{"formula": "IrNaO5Rb2", "sg": "Fmm2", "xc": "r²SCAN", "density [g/cm³]": 4.86, "cohesive energy [eV/atom]": 3.93}
{"formula": "F5TlZr", "sg": "P21/c", "xc": "r²SCAN", "net magnetic moment [μB per atom]": 0.00}